Simulation summary

Crystal	Symmetry	Theory	Result
LaCo2BGe	I4mm	DFT-PBEsol	D(E) averaged from about 0.2 eV below to about 0.2 eV above E_F 0.570 states/eV per atom; VRH shear modulus G 71.16 GPa; Hill Young's modulus E_H 179.0 GPa; elastic stiffness coefficient c11 233.0 GPa; elastic stiffness coefficient c12 97.90 GPa; elastic stiffness coefficient c13 88.49 GPa
Sr2BiSbO6	R-3	LDA (VWN)	direction-averaged hole mass m_h (harmonic mean) 1.113 m0